Q: What does MS1 give for a neutral platinum vacancy (next to 1 Pt and 7 Sn) in Pt3Sn4 (R-3m, no. 166) (28 atoms/cell)?
A: The density of states within about 0.4 eV of the Fermi energy is 0.358 states/eV per atom.

Q: What does WC give for neutral cadmium on the lanthanum site in LaAgCdP2 (P3m1, no. 156) (45-atom cell, μ_i = μ_i(pure element)) (remark: doubtful: it includes the strain energy of another functional's geometry)?
A: The E_form is 4.63 eV.

Q: What does r2SCAN give for ordered AlAs0.4Sb0.6 (R3m, no. 160)?
A: The ΔH_f is -0.37 eV/atom.

Task: estimate the MACE-MPA-0+D3(BJ) (machine-learned potential) result for the (010) surface of IrAsTe (Pca21) (18.5 Å film).
Answer: surface energy per unit area 1.37 J/m2

Q: What does PBEsol give for a neutral hydrogen interstitial defect in Cs3SO4F (P-43m, no. 215) (36-atom cell, μ_i = μ_i(pure element))?
A: The E_form is 2.48 eV.

Task: estimate the vdW-DF3-opt1 result for the Ag2SiSeTe2(010) surface (Cmc21, no. 36) (11.1 Å thick).
Answer: ionization potential 5.20 eV

Q: What does LDA give for the indium(I) selenide(0001) surface (P63/mmc, no. 194) (16.9 Å thick)?
A: The calculated electronic band gap is 0.00 eV.

Q: What does r²SCAN-L give for Cu3AgZn2Sn2S8 (P1, no. 1) (remark: doubtful: it includes the strain energy of another functional's geometry)?
A: The ΔH_f is -0.49 eV/atom.